Computed values

Calculations on a Ca atom occupying an Al lattice site paired with a F atom occupying an O lattice site (Ca_Al–F_O) in α-Al₂O₃ (R-3c) (in the q = 0 charge state) with r²SCAN yield a Bader charge of Al (mean over 2 atoms 2.4 Å from the defect's centre) of 2.50 e, a Bader charge of O (mean over 2 atoms 2.4 Å from the defect's centre) of -1.64 e, a Bader charge of O (mean over 2 atoms 2.6 Å from the defect's centre) of -1.65 e, a Bader charge of Al (one atom 2.6 Å from the defect's centre) of 2.51 e, a Bader charge of O (one atom 2.7 Å from the defect's centre) of -1.62 e and a Bader charge of O (one atom 2.8 Å from the defect's centre) of -1.68 e.

Calculations on Sc on Ti's site in anatase TiO2 (I41/amd) (charge 0, spin 1/2, about C2v symmetry, nucleus: O with 2 Ti at 2.09 Å and 1 Sc at 2.24 Å, with the most spin) with HSE06 (remark: a lower, rearranged state exists) yield an isotropic ¹⁷O hyperfine coupling a of -48.9 MHz, an axial ¹⁷O hyperfine coupling b (A∥ = a + 2b) of -129 MHz, a quadrupole coupling eQVzz/h of ¹⁷O of -14.5 MHz, a field-gradient asymmetry η of 0.26, a net spin on the atom (in its Voronoi cell) of 0.883 electrons and a net s spin on the atom (in its PAW sphere) of 0.013 electrons.

With harmonic transition-state theory on RPBE//rev-vdW-DF2, we obtain for the dissociation of adsorbed SiH₄ into adsorbed SiH₃ and H on Si-precovered Ru(10-15) (5.9 Si atoms per nm²) (lateral cell area: 1.35 nm²) (remark: no saddle was found on the path) a log10 of the backward rate constant in s⁻¹ (300 °C, per site at unit coverages) of 4.8 and a log10 of the reaction probability per collision from the gas (300 °C) of 0.0.

Calculations on an O atom (bonded to 1 In, 1 Ga and 1 Zn; 3.33 Å from the defect) at an O vacancy holding one H (charge +1; as H on metal; the missing O was bonded to 1 In and 2 Ga; nearest metals Ga at 2.1 Å, In at 2.5 Å, Ga at 2.6 Å, Ga at 3.2 Å and Ga at 3.4 Å) in a-InGaZnO (In:Ga:Zn = 1:4:1) with r²SCAN (remark: such values missed their lab check; a learned potential made the glass) yield a quadrupole coupling C_Q of ¹⁷O of -4.07 MHz and a field-gradient asymmetry η of 0.77.

With LDA, we obtain for ZnO in the NaCl (B1) structure with 4.17% aluminum on the metal sites and compensating metal vacancies on 2.08% of them (σ = 0, single SQS configuration, Zn₄₅Al₂O₄₈) a lattice constant a of 4.202 Å.

Calculations on a Zn atom (with a share of the trapped electrons; neighbours O at 2.08, 2.08, 2.08 and 2.30 Å; nearest metal Zn at 2.53 Å; 1.79 Å from the defect) at an O vacancy with one H 3.5 Å away (charge -1; as H on metal; the missing O was bonded to 3 In and 1 Zn; the metals nearest to the vacant site are Zn at 1.5 Å, Zn at 1.7 Å, Zn at 1.8 Å, Zn at 2.4 Å and Zn at 3.2 Å) in glassy InGaZnO₄ with LAK ΔSCF on r2SCAN geometries (remark: not checked against measurements; a learned potential made the glass; metals trap two of the electrons, and in HSE06 such forms are almost never as stable as charge +1; includes a lasting rearrangement of the glass; without the cell's charged background, about 0.2 eV higher per unit of positive charge) yield a core-level Zn 2p binding-energy shift (relative to its element's mean in the defect-free film) of -0.05 eV.

With PBEsol on HSE06 geometries, we obtain for a F atom occupying an O lattice site paired with a Ti atom occupying a Hf lattice site (F_O–Ti_Hf) in ordered Hf₀.₅Zr₀.₅O₂ (Pc) (polar orthorhombic phase, Hf and Zr in alternate (001) planes, charge +2, spin 1/2, on the O site with 1 Hf and 2 Zr at a mean 2.11 Å, about C1 symmetry, nucleus: Hf with 7 O at 2.11 to 2.22 Å, 2.16 Å from the atom with the most spin) a net spin on the atom (in its Voronoi cell) of -0.005 electrons.

Calculations on Pd on Si's site in beta-Si3N4 (P63/m) (charge +1, spin 1/2, about Cs symmetry, nucleus: Si with 4 N at 1.72 to 1.73 Å, 3.15 Å from the atom with the most spin, mean of 2 alike) with PBEsol on HSE06 geometries yield a net spin on the atom (in its Voronoi cell) of 0.006 electrons.

Calculations on a Pt atom occupying an Al lattice site (Pt_Al) in wurtzite AlN (P6₃mc) (charge 0, spin 3/2, about C3v symmetry, nucleus: Al with 4 N at 1.88 to 1.89 Å, 3.14 Å from the atom with the most spin, mean of 3 alike) with HSE06 (remark: the isotropic part lacks core polarization) yield a principal ²⁷Al hyperfine value (smallest in size) of -0.14 MHz, a principal ²⁷Al hyperfine value (middle in size) of -0.77 MHz and a principal ²⁷Al hyperfine value (largest in size) of 0.98 MHz.

With ωB97M-V/C-PCM//B3LYP-D4, we obtain for HF attack on a Sc(OH)₂(H₂O)-OSc(OH)₂(H₂O) cluster representing Sc₂O₃ with Sc–O bond rupture in aqueous medium (extra explicit waters: 3, etchant: 1 M, path: new group binds to the metal first) (remark: this method missed its lab check; the change with temperature is unreliable; the metal has fewer neighbors than in many solids, so may react far more easily than its film; the metal may hold too few waters; ωB97M-V's barriers on metals are below measured ones; forms with a further bridge, which can be much lower, were left out) a log10 of the Eyring rate per bond in s⁻¹ (80 °C, 1 mol/L of etchant) of 7.0.

Calculations on Al(CH3)2 adsorbed on Al/Rh-terminated RhAl(110) precovered with 7.9 CH3 per nm² (1.01 nm² cell) with optB88-vdW//rev-vdW-DF2 (remark: the same calculation in rev-vdW-DF2 missed its lab check on clean surfaces) yield a formation energy (against Al(s), CH4(g) and H2(g)) of 1.03 eV and a change in adsorption energy from the clean surface (positive if weaker) of 1.23 eV.

With PBEsol ΔSCF on HSE06 geometries, we obtain for an Al atom (bonded to 3 O at 1.68 to 1.74 Å and 1 S at 2.21 Å; bonded to the added S; 2.2 Å into the amorphous Al2O3 from the interface) at an O vacancy with added S (charge 0; 0.3 Å into the amorphous Al2O3 from the interface) in a stack of amorphous Al2O3 on amorphous InGaZnO4 (remark: atoms' shifts narrowly missed their lab check; one small model of the interface; includes a wider rearrangement of the stack; the frozen core made Al's shifts 12% off in test molecules) a core-level Al 2p binding-energy shift (relative to the same atom without the defect) of -0.30 eV, an initial-state part of the Al 2p shift (relative to the same atom without the defect) of -0.07 eV and a final-state (screening) part of the Al 2p shift (relative to the same atom without the defect) of -0.23 eV.

With r2SCAN molecular dynamics, we obtain for one impact of a neutral 50 eV Xe atom on clean monoclinic HfO₂(-111) surface (θ = 0° from the surface normal, impact parameter b = 0.80 Å (O, depth 1.2 Å) and 1.59 Å (Hf, depth 1.2 Å), T_slab = 0 K, depth = 0 at the topmost host atom, negative above) (remark: one trajectory, not a mean) a gain in potential energy (at 536.6 fs) of 15.15 eV.

Calculations on the etch step (*Ge)3Ge(NH2) + H2O(g) → (*Ge)2Ge(NH2)(OH) + *GeH (H2O breaking the Ge-Ge back bond) on H-terminated Ge(111) (one H per surface Ge atom) (1.25 nm² slab model) with transition-state theory on RPBE//r2SCAN+rVV10 (remark: r2SCAN+rVV10 missed its lab check on barriers) yield a log10 of the rate of crossing the barrier in s⁻¹ (from the gas at 1 Torr, per free site, 25 °C) of -36.2, a log10 of the rate of crossing the barrier in s⁻¹ (from the gas at 1 Torr, per free site, 250 °C) of -19.9 and a log10 of the rate of crossing the barrier in s⁻¹ (from the gas at 1 Torr, per free site, 600 °C) of -11.1.

With rev-vdW-DF2, we obtain for HF adsorbed on F-precovered (15.0 nm⁻²) Al-terminated Al₃Ti(110) (lateral cell area: 1.4 nm²) (remark: this method missed its lab check on clean surfaces; the surface itself rearranges; the layer rearranges into a lower form than its reference; may include a further rebuilding of the surface) an adsorption energy (negative if bound) of -0.21 eV and a change in adsorption energy from the clean surface (positive if weaker) of 0.05 eV.

With RPBE ΔSCF on r2SCAN+rVV10 geometries, we obtain for a surface W atom (bonded to 10 W, and to Si of the adsorbate; level with the adsorbate-free surface's top heavy atom) beside reacted Si(nPr)(OMe)3 (split into C5H13O2Si (on W) and CH3O (on W)) on pristine tungsten (110) substrate (adsorbed at a surface density of 0.67 × 10¹⁴ per cm²) (remark: its lab check passed, but had no case like this; other products may be lower) a core-level W 4f7/2 binding energy (from the Fermi level, calibrated to one measured line) of 30.92 eV and a core-level W 4f7/2 binding-energy shift (relative to the substrate's own line) of -0.48 eV.

With BEEF-vdW on rev-vdW-DF2 geometries, we obtain for an ordered monolayer of the carboxylic acid C5H10O2 (R-COOH → RCOO* + ½ H2, R = butyl) on bare θ-TaN(0001), Ta termination (5.38 molecules per square nanometre, with 2 in the computational cell) (remark: not checked against measurements) a work function of the uncoated surface of 5.25 eV.

With HSE06, we obtain for an Al atom (bonded to 4 N at 1.85 to 1.95 Å; 4.3 Å from the defect's centre; 1.3 Å into the Al0.25Ga0.75N from the interface at the N face (000-1) of Al0.25Ga0.75N) at interstitial H (charge +1; 5.1 Å into the Al0.25Ga0.75N from the interface at the N face (000-1) of Al0.25Ga0.75N) in a stack of Si3N4 on the polar faces of Al0.25Ga0.75N (remark: one small model of the interface) an intrinsic-atomic-orbital (IAO) charge of Al (ground state) of 1.12 e.

With HISS, we obtain for extra Si atom at an interstitial site near the SiO₂/Si₃N₄ interface (d = 2.4 Å from interface 1 (a-Si₃N₄ side), N_2O_1Si_1 neighbour shell at q = +2, N_2Si_1 at q = -2) (remark: one site in one model; includes a wider rearrangement of the stack; the defect moves or rebonds away from this site; the same calculation in HSE06 missed its lab check) a transition level above valence band of amorphous Si3N4 (+1/0) of 2.07 eV.

Calculations on one impact of a neutral 50 eV Ar atom on Si(100)-(2×1) with F-saturated dimers (1 F on each dimer Si) (normal incidence, aimed at a point 0.1 Å from the middle of the widest gap between the top atoms, trajectory passing 1.89 Å from a Si atom 1.2 Å below the top and 0.15 Å from a Si atom 2.5 Å below the top, slab at 0 K, at peak force on the projectile) with RPBE on r2SCAN geometries (remark: not checked against measurements; one trajectory, not a mean) yield a potential energy (relative to the slab at rest and the projectile far away) of 24.72 eV.

Calculations on the reaction Al(C2H5)3Cl* + ZrCp2Cl* → Zr(C2H5)Cp2Cl* + Al(C2H5)2Cl* on Al-terminated D023-ZrAl3(110) with harmonic transition-state theory on RPBE//rev-vdW-DF2 (remark: the path's real top is probably higher; only an estimate, as no saddle converged) yield a log10 of the forward rate constant in s⁻¹ (200 °C, per site at unit coverages) of 1.7, a log10 of the forward rate constant in s⁻¹ (300 °C, per site at unit coverages) of 3.6, a log10 of the forward rate constant in s⁻¹ (400 °C, per site at unit coverages) of 5.0 and a log10 of the backward rate constant in s⁻¹ (300 °C, per site at unit coverages) of 5.0.

Calculations on the reaction CH3* + H* → CH4(g) (recombinative desorption) at two bonded surface atoms (Ga-CH3 and N-H) on otherwise clean GaN(10-10), strained by −1.5% in its plane (1.28 nm² cell) with ωB97M-V//r2SCAN+rVV10 (remark: not checked against measurements) yield a reaction energy (to the separated products) of 1.79 eV, a reaction energy (to the adsorbed products, before desorption) of 1.50 eV and a desorption energy of the gaseous product of 0.29 eV.

Calculations on the Cu-for-Si substitution at the coincidence interface of Ta-terminated TaN(0001) (WC structure type) on Pnma NiSi(010) (A = 1.42 nm² per solute, coincidence lattice of 5:19 surface meshes, azimuthal rotation 7.4°, TaN strained by 3.5% and -3%) with r²SCAN (remark: this method missed its lab check; an idealized interface, with no sites tried inside the TaN; the host has moments that may be an artifact; the conductor would break within itself first) yield a Rice-Wang change in the work of separation per solute atom (negative if embrittling) (solute on the TaN fracture surface) of 0.30 eV and a change in the work of separation per area (solute on the TaN fracture surface) of 0.03 J/m².

With HSE06, we obtain for a Na atom occupying a Zn lattice site paired with the O vacancy (Na_Zn–V_O) in wurtzite ZnO (P6₃mc) (charge 0, spin 1/2, about Cs symmetry, nucleus: O with 4 Zn at 1.93 to 1.99 Å, 1.93 Å from the atom with the most spin, mean of 2 alike) (remark: this charge is never the stable one) an isotropic ¹⁷O hyperfine coupling a of -24.2 MHz, an axial ¹⁷O hyperfine coupling b (A∥ = a + 2b) of -4.95 MHz, a quadrupole coupling eQVzz/h of ¹⁷O of -0.63 MHz, a field-gradient asymmetry η of 0.28, a net spin on the atom (in its Voronoi cell) of 0.033 electrons and a net s spin on the atom (in its PAW sphere) of 0.003 electrons.

Calculations on the dissociation of adsorbed AlH(CH₃) into adsorbed AlH and CH₃ on the Al-terminated NiAl(100) surface with rev-vdW-DF2 (remark: this method puts whole depositions too far uphill) yield a reaction energy (each species adsorbed separately) of -0.22 eV.

With r²SCAN, we obtain for interstitial hydrogen in amorphous indium gallium zinc oxide (In:Ga:Zn = 2:1:2) (E_F − E_CBM = 0, Δμ = 0 with respect to ½H₂) (remark: a learned potential made the glass; the activation energy is too high, to judge by measurements) a standard deviation over samples of the lowest formation energy plus long-range migration barrier (charge +1) of 0.10 eV.

With PBEsol ΔSCF on r2SCAN geometries, we obtain for a Hf atom (bonded to 6 O at 2.08 to 2.38 Å; 3.9 Å from the defect's centre; 2.8 Å into the monoclinic HfO2(010) from the electrode's outer plane) at H on O's site (1.8 Å into the monoclinic HfO2(010) from the electrode's outer plane) in a stack of monoclinic HfO2(010) between Mo(110) electrodes (remark: atoms' shifts narrowly missed their lab check; one small model of the interface; atoms move off their sites; a final state screened by an electron from the metal, up to 1 eV under the poorly screened one; the oxide's binding energies are probably too high) a difference of the Hf 4f binding energy from that of gaseous HfF4 (the solid's counted from the Fermi level, and the gas's from the vacuum level) of -8.92 eV.

Calculations on a surface Rh atom (bonded to H and 9 Rh, and to Al of the adsorbate; 0.1 Å above the adsorbate-free surface's top heavy atom; one of 3 alike) beside intact adsorbed AlH3(NMe3) on pristine rhodium (111) substrate (adsorbed at a surface density of 1.01 × 10¹⁴ per cm²) with r2SCAN+rVV10 (remark: partly dissociated, with a bond stretched by over 18%) yield a bond length Rh-H of 1.62 Å, a shortest bond length Rh-Rh of 2.61 Å, a longest bond length Rh-Rh of 2.87 Å and a bond length Rh-Al (to the adsorbate) of 2.35 Å.

With r2SCAN with a full core hole, we obtain for an O atom (neighbours Zn at 1.94 Å (which has 4 O), Zn at 2.02 Å (4 O), In at 2.11 Å (5 O), In at 2.31 Å (5 O); 2.4 Å from the defect) at an O vacancy (charge +2; the missing O was bonded to 2 In and 2 Zn; nearest metals Zn at 2.3 Å, Zn at 2.4 Å, In at 2.4 Å, In at 2.7 Å and Zn at 2.9 Å) in amorphous In-Zn oxide (In:Zn = 1:5) (1 eV broadening, energy scale calibrated to ZnO's measured peak) (remark: such values missed their lab check; a learned potential made the glass) an onset of the O K-edge absorption (where the cross-section reaches 0.25 Mb) of 531.88 eV, a centroid of the O K-edge absorption (over 528 to 548 eV) of 538.40 eV, a peak energy of the O K-edge absorption (1st of 3 peaks) of 533.7 eV, a peak energy of the O K-edge absorption (2nd of 3 peaks) of 538.9 eV and a peak energy of the O K-edge absorption (3rd of 3 peaks) of 542.5 eV.

Calculations on thermal atomic layer deposition of ZrSi₂ on Si-terminated ZrSi₂(021) (cell setting c < a < b) using Zr(N(CH₃)₂)4 followed by SiH₃N(CH₃)₂ (doses: 10 Pa for 2 s then 100 Pa for 10 s, with 5 s purges) with a mean-field microkinetic model on r2SCAN+rVV10//rev-vdW-DF2 (worse than guessing on published processes) (remark: this model missed its lab check; growth from the precursor alone may be false; the model has no sink for the precursor's carbon, so any that stays limits growth; unlimited, CVD-like growth from an endless supply of gas, with solid C favoured; the precursor alone deposits more if its residues can form a compound; not yet steady) yield a net Si growth per cycle (400 °C) of 0.55 atoms/nm² and a net Zr growth per cycle (400 °C) of 0.27 atoms/nm².

With harmonic transition-state theory on RPBE//rev-vdW-DF2, we obtain for the reaction MoCl5* → MoCl4* + Cl* on Mo(321) precovered with 5.4 Al per nm² (1.11 nm² cell) (remark: it may split as it lands; may be too fast, as any rise to the separated fragments isn't counted) a log10 of the forward rate constant in s⁻¹ (200 °C) of 12.9, a log10 of the forward rate constant in s⁻¹ (300 °C) of 12.8 and a log10 of the forward rate constant in s⁻¹ (400 °C) of 12.8.

With HSE06, we obtain for a F atom occupying a Se lattice site (F_Se) in paraguanajuatite (Bi₂Se₃) (6c site, 3-fold coordinated by bismuth, average site–Bi distance 2.85 Å) a distance from the F atom to its nearest neighbour, Bi (charge +1) of 2.51 Å and a displacement of the F atom from the lattice site (charge +1) of 0.89 Å.